{"compound": "near-interface O vacancy in SiO2/4H-SiC(11-20)", "system": "4.0 Å from interface 2 in a-SiO2, coordinated by 2 Si", "method": "HSE06 hybrid DFT", "remark": "one site in one model; a metastable level; not converged with the cell's size; this method missed its lab check", "vertical level above valence band of 4H-SiC (charge +2 to +1) [eV]": 3.22, "relaxation energy after the vertical transition (charge +2 to +1) [eV]": 2.08, "mass-weighted displacement ΔQ between the charge states (+2/+1) [amu^½ Å]": 3.2}